vdW-DF3-opt2 gives triclinic Al5GaAs5Se in P1, #1 (lattice fixed to that of ScAl5As5Se) an electronic density of states near the Fermi level (within about 0.4 eV) of 0.350 states/eV per atom.
MS-B86bl predicts that tetragonal CoPd2Ni9 in P4/mmm, #123 has a magnetization M of 0.74 Bohr magnetons per atom.